HfLu₄O₄Se₄ (space group C2/m) | PBE | mean electron effective mass: 0.33 electron masses
BrCd₄PTe₂ (space group Pmm2), uniaxially strained by +2.4% along [100], zero transverse strain | GLLB-SC | mean electron effective mass: 0.11 electron masses
CsRbAg4I6 (space group Amm2), +2.4% uniaxial strain along [010], other dimensions held | PBEsol | mean electron effective mass: 0.26 electron masses
F₆K₂NaSc (space group P4/mmm), +1.6% biaxial strain parallel to (110), zero out-of-plane strain | PBE (remark: doubtful) | mean electron effective mass: 4.77 electron masses
Mg₂Se₃TeZn₂ (space group Fmm2), +1.5% biaxial strain parallel to (001), zero out-of-plane strain | PBE | mean electron effective mass: 0.13 electron masses
GeTi3O8 (space group P312), -3% uniaxial strain along [0001] | PBEsol | mean electron effective mass: 1.52 electron masses
Cd₂PbSSe₂ (space group Imm2) | PBE | mean electron effective mass: 0.38 electron masses
AlBi₃O₆ (space group R3) | LDA | mean electron effective mass: 1.53 electron masses
HNaO₅Sn₂ (space group Cm), cell parameters taken from NaHZr₂O₅ | SCAN | mean electron effective mass: 0.27 electron masses
Cd₂GeO₆Si (space group R3) | PBEsol | mean electron effective mass: 0.24 electron masses
CMgN₂ (space group R3̄m) | TASK | mean electron effective mass: 1.06 electron masses
Ge₃Si₅ (space group Cm), +2% strain applied along the [100] axis | LDA (remark: doubtful: the gap is so narrow that the bands may be inverted) | mean electron effective mass: 0.28 electron masses
GeO₈Si₂Zr (space group P2/m), +2% biaxial strain parallel to (100), zero out-of-plane strain | PBE | mean electron effective mass: 0.55 electron masses
AsBi₂SbSe₃Te₃, 2D form, under an in-plane biaxial strain of +1% | PBEsol | mean electron effective mass: 0.09 electron masses
B₆N₅P (space group R32) | rev-vdW-DF2 | mean electron effective mass: 0.74 electron masses
geikielite (MgO₃Ti) | PBE (remark: doubtful) | mean electron effective mass: 3.60 electron masses
AlAsIn₂P₂ (space group P3m1), +3% biaxial strain parallel to (0001), zero out-of-plane strain | r2SCAN | mean electron effective mass: 0.07 electron masses
O₈Sc₂TaV (space group I4̄), (001)-plane biaxial strain: -3% | r2SCAN+D3(BJ) | mean electron effective mass: 3.44 electron masses
Ga2AlAs3 (space group Imm2), +1% biaxial strain in the (001) plane | PBEsol | mean electron effective mass: 0.05 electron masses
SSeZn₂ (space group P4̄m2), (001)-plane biaxial strain: +0.5% | GLLB-SC | mean electron effective mass: 0.15 electron masses
AlGaO₃ (space group R32), +1.5% shear, axes [112̄0] and [11̄00] | PBEsol | mean electron effective mass: 0.31 electron masses
LiNbO₃ (space group C2/m), +0.8% strain applied along the [010] axis | PBEsol (remark: doubtful: the result may have an error that comes from the set-up or the analysis) | mean electron effective mass: 4.07 electron masses
Pb₄S₇SeZn₄ (space group Cm) | LDA | mean electron effective mass: 0.43 electron masses
anatase-type O₂Sn | PBE | mean electron effective mass: 0.21 electron masses [experimental value: O2Sn (P42/mnm): electron mass 0.3 m_e (density-of-states)]